Task: estimate the DFT (r2SCAN) result for Mg5Se2Te3 [#8] (remark: doubtful).
Answer: hole effective mass mh* harmonically averaged over directions 0.550 mₑ